{"formula": "Zr₄Co₄Ge₇", "sg": "I4/mmm", "xc": "r2SCAN", "occupation n_4d per Zr atom": 3.2, "centroid of the occupied Zr 4d PDOS (EF = 0) [eV]": -2.52, "occupation n_3d per Co atom": 8.0, "centroid of the occupied Co 3d PDOS (EF = 0) [eV]": -1.86, "occupation n_4s per Ge atom": 1.4, "centroid of the occupied Ge 4s PDOS (EF = 0) [eV]": -9.28}
{"formula": "Sr4Rh9Ga5", "sg": "R-3m", "xc": "r2SCAN", "occupation n_4d per Rh atom": 8.5, "centroid of the occupied Rh 4d PDOS (EF = 0) [eV]": -1.98, "occupation n_4s per Ga atom": 1.2, "centroid of the occupied Ga 4s PDOS (EF = 0) [eV]": -6.78, "occupation n_4p per Ga atom": 2.1, "centroid of the occupied Ga 4p PDOS (EF = 0) [eV]": -3.02}
{"formula": "Ba2YPt4Sn3", "sg": "P-4m2", "xc": "r2SCAN", "occupation n_5s per Sn atom": 1.5, "centroid of the occupied Sn 5s PDOS (EF = 0) [eV]": -7.68, "occupation n_5p per Sn atom": 3.0, "centroid of the occupied Sn 5p PDOS (EF = 0) [eV]": -3.02}
{"formula": "Ti5Ni4In", "sg": "P4/m", "xc": "r2SCAN", "occupation n_5p per In atom": 2.7, "centroid of the occupied In 5p PDOS (EF = 0) [eV]": -3.25}
{"formula": "KPF₆ (potassium hexafluorophosphate)", "sg": "R-3", "xc": "r2SCAN", "occupation n_3p per K atom": 6.0, "occupied K 3p band center relative to the valence band maximum [eV]": -9.04, "occupation n_3p per P atom": 0.8, "occupied P 3p band center relative to the valence band maximum [eV]": -5.36, "occupation n_2p per F atom": 5.6, "occupied F 2p band center relative to the valence band maximum [eV]": -2.24}
{"formula": "VC₁₀N₂H₈F₃", "sg": "I222", "xc": "r²SCAN+rVV10", "occupation n_2p per N atom": 3.1, "occupied N 2p band center relative to the valence band maximum [eV]": -5.52, "occupation n_1s per H atom": 0.6, "occupied H 1s band center relative to the valence band maximum [eV]": -7.08, "occupation n_3d per V atom": 3.0, "occupied V 3d band center relative to the valence band maximum [eV]": -2.49}
{"formula": "orthorhombic perovskite lanthanum scandate", "xc": "r2SCAN", "occupation n_2p per O atom": 4.9, "occupied O 2p band center relative to the valence band maximum [eV]": -1.51}
{"formula": "AgNiTiS₃", "sg": "P2₁/m", "xc": "r2SCAN", "occupation n_4d per Ag atom": 9.8, "centroid of the occupied Ag 4d PDOS (EF = 0) [eV]": -4.04, "occupation n_3d per Ni atom": 8.7, "centroid of the occupied Ni 3d PDOS (EF = 0) [eV]": -2.14, "occupation n_3d per Ti atom": 2.7, "centroid of the occupied Ti 3d PDOS (EF = 0) [eV]": -3.01}